Calculations on HfTi4C5 [R-3m] (uniaxially strained by +3% along [11-20]) with PET-OMat-S (machine-learned potential) yield an energy relative to the unstrained cell of 11.37 meV/atom and a uniaxial stress, positive in tension of 11.47 GPa.